* orthorhombic Cs15NaCa16I16Br32 in Fmm2, #42: r²SCAN0 volume per atom 39.3 Å^3/atom